Compound; Space group; Method; Result
ScNiZn; Pnma; r2SCAN; "L* 81; a* value 0.00; b* (CIELAB color) -2; chroma C* 2"
TiRhIn; P4/mmm; r2SCAN; "interband imaginary permittivity ε″ at 3 eV 19; interband imaginary permittivity ε″ at 5 eV 12"
Ag4HgCl7; P-1; r²SCAN+rVV10; "C24 -3.3 GPa; C25 0.9 GPa; C26 1.9 GPa; C34 1.3 GPa; C35 -1.0 GPa; C36 1.0 GPa"
SrIrPdGaSn; P4/nmm; r2SCAN; worst-axis ρ0λ 26.5 ×10⁻¹⁶ Ω m²
Li3AlAs2; Ibam; r2SCAN; "conduction-band effective mass along b 0.40 m₀; a-axis electron effective mass 0.59 m₀; c-axis electron effective mass 1.4 m₀"
C12H17ClN3O6; Fdd2; r²SCAN+rVV10; "effective mass of holes in the b direction 11 m₀; effective mass of holes in the a direction 25 m₀"
SnGeO3; R-3; r²SCAN+rVV10 shifted to the HSE06 gap; "ordinary-ray index of refraction at a wavelength of 589 nm 2.20; nc(589 nm) 2.10"
BaOs2Si2; Fddd; r2SCAN; "L* 70; a* value 0.00; b* (CIELAB color) -4; chroma C* 4"
MgNiMnO(PO4)2; Pnma; r²SCAN+U; "electron density-of-states effective mass 1.1 m₀; electron effective density of states (Nc) at room temperature 2.9e+19 cm⁻³; splitting between the lowest CB and the next like-spin CB 0.00 eV; exchange splitting between the conduction band minima of the two spin channels 1.53 eV; hole effective mass 12 m₀; hole density-of-states effective mass 6.4 m₀"
KEuPSe4; Pnma; r²SCAN+rVV10; "conduction-band effective mass along b 0.42 m₀; c-axis electron effective mass 1.1 m₀"
ordered Mg0.2Zn0.8Cu3; P4/mmm; r2SCAN; "L* 88; a* value 2; b* (CIELAB color) 22; chroma C* 22"
Fe3B7O13F; R3c; r²SCAN+U; hole effective mass along the c axis 48 m₀
Sr4PdGa3; Pmm2; r2SCAN; "first-neighbor distance r(Pd–Ga) 2.53 Å; nearest-neighbour spacing d(Ga–Ga) 2.61 Å; first-neighbor distance r(Sr–Pd) 3.25 Å; first-neighbor distance r(Sr–Ga) 3.26 Å"
post-perovskite magnesium metasilicate; -; r²SCAN shifted to the HSE06 gap; "direct-transition absorption onset at α = 1 × 10⁴ cm⁻¹ 7.06 eV; calculated energy difference ΔE (absorption onset minus band gap) 0.03 eV; direct-transition absorption onset at α = 10 × 10⁴ cm⁻¹ 8.23 eV; α at 589 nm (direct transitions only) 0.00 per μm; η_max of an ideal 0.5 μm thick solar cell (direct transitions only) 0.0 %"
TiFe4Si2; P42/mnm; r²SCAN+SOC; "MAE per unit volume -1.53 MJ/m³; magnetocrystalline anisotropy energy -0.21 meV per magnetic atom; magnetization due to electron spin 1.15 T"
CaCuF4; I4/mcm; r2SCAN; "electron density-of-states effective mass 38 m₀; electron effective density of states (Nc) at room temperature 5.9e+21 cm⁻³; splitting between the lowest CB and the next like-spin CB 0.00 eV; hole effective mass 33 m₀; hole density-of-states effective mass 16 m₀; VB effective density of states at room temperature 1.7e+21 cm⁻³"